Q: What does PBEsol give for a neutral V_Ge center (site 5 of 5) in Pb₂Ge₅Si₅ (P3m1) (36-atom cell)?
A: The density of states within about 0.4 eV of the Fermi level is 0.206 states/eV per atom.

Q: What does TPSS give for Cd5STe4 (Cm)?
A: The electron effective mass is 0.09 m_e.